Formula & Symmetry & Case & Theory & Undoped Seebeck coefficient at 900 K [μV/K] \\
\hline
TlBiS4 & Pcca & temperature: 900, bands: hse06 & Boltzmann transport at a constant relaxation time (r2SCAN's bands fitted to HSE06's, with spin-orbit coupling) & 59 \\